First-principles data

With r2SCAN, we obtain for monoclinic Ag3IF2 [C2/m, #12] an Ag 4d orbital occupancy per atom of 9.9, a centre of gravity of the occupied Ag 4d states with respect to the top of the valence band of -2.09 eV, an I 5p orbital occupancy per atom of 5.3, a centre of gravity of the occupied I 5p states with respect to the top of the valence band of -2.61 eV, a F 2p orbital occupancy per atom of 5.7 and a centre of gravity of the occupied F 2p states with respect to the top of the valence band of -3.62 eV.
Calculations on tetragonal MgRu2Zn [P4mm, #99] with r2SCAN yield a ρλ product along the least favorable axis of 101 ×10⁻¹⁶ Ω m².
With r2SCAN, we obtain for triclinic Y4FeSn [P-1, #2] a density of states at the Fermi level with spin-orbit coupling of 0.48 per eV per atom.
With r2SCAN+rVV10, we obtain for rhombohedral CaLaTe2 [R-3m, #166] a computed energy gap including spin-orbit interaction of 0.00 eV.
Calculations on orthorhombic K2SrCl4 [Pbam, #55] with r2SCAN+rVV10 shifted to the HSE06 gap yield a static index of refraction (electronic only) of 1.59, a clamped-ion dielectric permittivity ε(∞) of 2.51, an optical constant n at 589 nm of 1.60, a double refraction at long wavelengths of 0.006, a 589 nm birefringence of 0.007 and an Abbe no. of 50.
With r2SCAN, we obtain for monoclinic Cs3CaV2O8 [C2/m, #12] an average net Bader charge per Cs atom of 0.87 e, an average net Bader charge per Ca atom of 1.65 e, an average net Bader charge per V atom of 2.22 e and an average net Bader charge per O atom of -1.09 e.
Calculations on triclinic CuMg2(PO4)2 [P-1, #2] with r2SCAN+U yield a volume of 11 Å3/atom.
Calculations on monoclinic Sc3AuGe3 [C2/m, #12] with r2SCAN yield an ω_p of 2.18 eV, a Fermi-surface rms average of v_F of 2.85 ×10⁵ m/s, a ρ_0λ product of 32.2 ×10⁻¹⁶ Ω m², a smallest principal plasma frequency of 1.88 eV, a maximum plasma energy ħω_p of 2.63 eV and an electrical resistivity times electron mean free path (ρ·λ) for transport along the best axis of 21.8 ×10⁻¹⁶ Ω m².
Calculations on Pr3NdZr4O14 [R-3m] with r2SCAN yield a volume of 14 Å3/atom.
With r2SCAN, we obtain for monoclinic YSc3S6 [P21/m, #11] a B/G of 2.00, a compressional wave velocity of 6.35 km s⁻¹, a transverse wave speed c_T of 3.48 km s⁻¹, an average sound speed v_avg of 3.88 km s⁻¹, a θ_D of 423 K and a minimal lattice thermal conductivity (k_min) of 0.99 W/(m K).
Calculations on orthorhombic FePt6Cu5 [Immm, #71] with r2SCAN yield an average net Bader charge per Fe atom of 0.99 e, an average net Bader charge per Pt atom of -0.48 e and an average net Bader charge per Cu atom of 0.38 e.
With r2SCAN, we obtain for Sr3PdGa3Ge2 [P-62m] a wavelength of the reflectance dip of 700 nm and a R at the reflectance dip of 54 %.
With r2SCAN+rVV10, we obtain for orthorhombic Ba2Sn3Sb6 [Pnma, #62] a B/G of 1.54, a compressional wave velocity of 3.20 km s⁻¹, a transverse wave speed c_T of 1.89 km s⁻¹, an average sound speed v_avg of 2.09 km s⁻¹, a θ_D of 193 K and a minimal lattice thermal conductivity (k_min) of 0.37 W/(m K).
Calculations on tetragonal CoAgZn2 [P4/mmm, #123] with r2SCAN yield a net magnetization of 0.0 μB per atom.
With r2SCAN, we obtain for trigonal BaSrGa2Si2 [P-3m1, #164] an ω_p of 3.63 eV, a Fermi-surface rms average of v_F of 5.90 ×10⁵ m/s, a ρ_0λ product of 22.3 ×10⁻¹⁶ Ω m², a smallest principal plasma frequency of 2.52 eV, a maximum plasma energy ħω_p of 4.08 eV and an electrical resistivity times electron mean free path (ρ·λ) for transport along the best axis of 17.9 ×10⁻¹⁶ Ω m².
With r2SCAN, we obtain for orthorhombic Sr2Cu2Sn3 [Cmcm, #63] a computed energy gap including spin-orbit interaction of 0.00 eV.
Calculations on cubic Fr3ZnF6 [Fm-3m, #225] with r2SCAN yield a magnetization of 0.054 T and a spin polarisation at the Fermi level of -100 %.
With r2SCAN+rVV10, we obtain for trigonal In2Sn2Bi [P-3m1, #164] an imaginary dielectric function ε_2 (interband only) at 3 eV of 7.9 and an imaginary dielectric function ε_2 (interband only) at 5 eV of 1.6.
Calculations on tetragonal Y3CuAl2 [P4/mmm, #123] with r2SCAN yield a reflectance at 450 nm of 55 %, a reflectance at 550 nm of 58 %, a reflectance at 633 nm of 53 % and a reflectance at 650 nm of 53 %.
With r2SCAN, we obtain for hexagonal Sc5Pd9Si7 [P-6, #174] an imaginary dielectric function ε_2 (interband only) at 0.5 eV of 31, an imaginary dielectric function ε_2 (interband only) at 0.75 eV of 30, an imaginary dielectric function ε_2 (interband only) at 1 eV of 37, an imaginary dielectric function ε_2 (interband only) at 1.25 eV of 36, an imaginary dielectric function ε_2 (interband only) at 1.5 eV of 30 and an imaginary dielectric function ε_2 (interband only) at 2 eV of 22.
Calculations on monoclinic Ba4PtAu [C2/c, #15] with r2SCAN+rVV10 yield a computed bandgap of 0.0 eV.
With r2SCAN+rVV10, we obtain for triclinic FeC6H2O4N2·2H2O [P-1, #2] an E_form of -0.7 eV per atom.
With r2SCAN, we obtain for YRuAl4 [Pmma] an E_form of -0.6 eV per atom.
With r2SCAN+rVV10, we obtain for NaMgBi [P4/nmm] a ΔE_hull of 0.0 meV atom⁻¹, a cohesive energy of 2.35 eV per atom, a density of 4.99 g/cm³ and an E_form (SOC) of -0.498 eV per atom.
With r2SCAN, we obtain for orthorhombic La2PdCu [Amm2, #38] a ρλ product along the least favorable axis of 16.5 ×10⁻¹⁶ Ω m².
Calculations on monoclinic LiSn(CO3)(PO4) [P21/m, #11] with HSE06 yield a computed bandgap of 5.4 eV.
Calculations on orthorhombic CsBaVS4 [Pnma, #62] with r2SCAN+rVV10 yield a bulk modulus of 27 GPa.
With r2SCAN, we obtain for orthorhombic Ca2PdPtSn4 [Amm2, #38] an optical absorption per unit volume of a small spherical particle in water between 400 and 700 nm of 16 μm²/μm³ and an optical absorption per unit volume of a small spherical particle in water between 700 and 1350 nm of 7.5 μm²/μm³.
With r2SCAN, we obtain for monoclinic Ta2V4C3S3 [C2/c, #15] an abs(m_spin) on V (SOC) of 1.11 Bohr magnetons.
Calculations on monoclinic La2Mg3Pd2 [C2/m, #12] with r2SCAN yield a C46 of 3.1 GPa.
With r2SCAN, we obtain for tetragonal Ti3Te [I-4, #82] a Ti 3d orbital occupancy per atom of 3.1, a normalized first moment of the occupied Ti 3d projected density of states about E_F of -1.31 eV, a Te 5s orbital occupancy per atom of 1.6, a normalized first moment of the occupied Te 5s projected density of states about E_F of -13.32 eV, a Te 5p orbital occupancy per atom of 4.3 and a normalized first moment of the occupied Te 5p projected density of states about E_F of -5.27 eV.
With r2SCAN, we obtain for monoclinic HfP2O7 (hafnium diphosphate) [P21/c, #14] a V_zz at the Hf nucleus of -3.11 ×10²¹ V/m², a η of the EFG at Hf of 0.77, a Hf quadrupolar coupling magnitude of 253 MHz and a Hf NQR frequency ν_NQR (highest line) of 50.8 MHz.